Calculated properties

Crystal	Symmetry	Case	Theory	Remark	Result	measured
cubic SrRuO3	Pm-3m	pressurized to 10 GPa	PBEsol	-	density of states within about 0.2 eV of the Fermi level 0.599 states/eV per atom; spin polarisation near the Fermi level 8.49 %; largest spin moment on one atom 0.857 μB	SrRuO3 (perovskite, Pnma) at ambient pressure: ordered moment = 1.4 μB (for Ru, neutron diffraction)
tetragonal CuSnO2	P4mm	-	rev-vdW-DF2	-	density of states within about 0.2 eV of the Fermi level 0.356 states/eV per atom	-
rhombohedral Co3NiCu	R3m	+1.6% uniaxial strain parallel to [0001]	PBEsol	-	density of states within about 0.2 eV of the Fermi level 0.905 states/eV per atom; spin polarisation near the Fermi level -65.08 %; largest spin moment on one atom 1.712 μB; energy relative to the unstrained cell 2.485 meV/atom	-
monoclinic Pt2AuAg	C2/m	+2.25% shear, axes [100] and [010]	PBEsol	-	density of states within about 0.2 eV of the Fermi level 0.491 states/eV per atom; energy relative to the unstrained cell 0.791 meV/atom; shear stress 0.734 GPa	-
trigonal RuRh	P-3m1	-	SCAN	-	density of states within about 0.2 eV of the Fermi level 0.952 states/eV per atom; mean Fermi velocity 4.765 10⁵ m/s	-
cubic EuTiO3	Pm-3m	-	PBE	doubtful	density of states within about 0.2 eV of the Fermi level 0.233 states/eV per atom; spin polarisation near the Fermi level 66.00 %	-
orthorhombic BaZrGa2Pb2	Amm2	constrained to the CaZrGa2Pb2 lattice	PBE	-	density of states within about 0.2 eV of the Fermi level 0.538 states/eV per atom	-
cubic NbC	Fm-3m	constrained to the ZrC lattice	PBEsol+SOC	-	density of states within about 0.2 eV of the Fermi level 0.447 states/eV per atom; mean Fermi velocity 6.967 10⁵ m/s	-
cubic Mg7Ti	Fm-3m	-	PBE	-	density of states within about 0.2 eV of the Fermi level 0.595 states/eV per atom; spin polarisation near the Fermi level -41.26 %; shear modulus (Hill average) 22.75 GPa; Young's modulus (Hill average) 57.87 GPa; elastic constant C11 55.20 GPa; elastic constant C12 35.72 GPa	-
hexagonal WMoN2Cl2	P-6m2	-	LDA	-	density of states within about 0.2 eV of the Fermi level 0.705 states/eV per atom	-
ScBi2S4I	P4/mmm	-	LDA	-	density of states within about 0.2 eV of the Fermi level 0.158 states/eV per atom	-
TiSiCSn	Pmm2	-	LDA	-	density of states within about 0.2 eV of the Fermi level 1.025 states/eV per atom; mean Fermi velocity 2.192 10⁵ m/s; largest spin moment on one atom 0.001 μB; spin polarisation near the Fermi level -2.64 %	-